Simulation summary

Within DFT-PBEsol, the point defect Sn$_{Ga}$ (site 1 of 4) in ordered GaP$_{0.25}$Sb$_{0.75}$ (R3m) (sublattice concentration 1/16) is found to have an electronic DOS in a window of about ±0.4 eV centered on the Fermi energy of 0.147 states/eV per atom. Within hybrid DFT (HSE06), Pd substituting for Ir in RuIr3 (P63/mmc) (1 in 18) is found to have an electronic DOS in a window of about ±0.4 eV centered on the Fermi energy of 0.868 states/eV per atom. Within DFT-PBEsol, Bi substituting for Ge in Ge2SnTe4 (P-1) (1 in 10) is found to have an electronic DOS in a window of about ±0.4 eV centered on the Fermi energy of 0.402 states/eV per atom. The point defect Pd$_{Ir}$ in IrRuY$_{4}$ (C2/c) (sublattice concentration 1/4) was studied in DFT-PBEsol, where its electronic DOS in a window of about ±0.4 eV centered on the Fermi energy equals 0.867 states/eV per atom. Within hybrid DFT (HSE06), the point defect V$_{Pd}^{0}$ (site 3 of 3) in Mg$_{6}$Pd$_{5}$Sn (C2/m) (supercell size: 24 atoms) is found to have an electronic DOS in a window of about ±0.4 eV centered on the Fermi energy of 0.293 states/eV per atom. In substituting for Mg (10-fold site) in Mg4PtSn (R-3m) (2.08% In) was studied in DFT (r2SCAN) (remark: doubtful: the k-mesh, or the interpolation on it, may be too coarse), where its electronic DOS in a window of about ±0.4 eV centered on the Fermi energy equals 0.370 states/eV per atom. The point defect Cr$_{Al}$ in AlC$_{2}$Zr$_{3}$ MAX phase (sublattice concentration 1/6) was studied in hybrid DFT (HSE06), where its electronic DOS in a window of about ±0.4 eV centered on the Fermi energy equals 0.264 states/eV per atom, its spin polarization P close to the Fermi level equals -7.07 %, its M$_{tot}$ per cell equals 4.915 μ_B and its maximum spin magnetic moment on a single atom equals 4.409 μ_B. Within DFT-PBEsol, MnPd$_{5}$Si (P4/mmm) is found to have an electronic DOS in a window of about ±0.4 eV centered on the Fermi energy of 0.442 states/eV per atom, a spin polarization P close to the Fermi level of 20.62 % and a maximum spin magnetic moment on a single atom of 3.874 μ_B. The point defect In$_{Pd}^{0}$ (site 3 of 5) in InPd$_{14}$Zr (P4/mmm) (supercell size: 32 atoms) was studied in DFT-PBEsol, where its electronic DOS in a window of about ±0.4 eV centered on the Fermi energy equals 0.942 states/eV per atom. Within TM, Fe$_{13}$Ir$_{3}$ (P4/mmm) is found to have an electronic DOS in a window of about ±0.4 eV centered on the Fermi energy of 0.696 states/eV per atom, a spin polarization P close to the Fermi level of -1.18 % and a maximum spin magnetic moment on a single atom of 2.704 μ_B. A neutral Al-on-As antisite (next to 4 Ga) in Ga3AlN2As2 (Pm) (32-atom cell) was studied in rMS-RPBEl, where its electronic DOS in a window of about ±0.4 eV centered on the Fermi energy equals 0.099 states/eV per atom. Within DFT-PBEsol, the point defect V$_{Ga}^{0}$ (5-fold site) in FeGa$_{12}$Y$_{4}$ (Im-3m) (supercell size: 34 atoms) is found to have an electronic DOS in a window of about ±0.4 eV centered on the Fermi energy of 0.422 states/eV per atom, a spin polarization P close to the Fermi level of -17.46 % and a maximum spin magnetic moment on a single atom of 1.824 μ_B.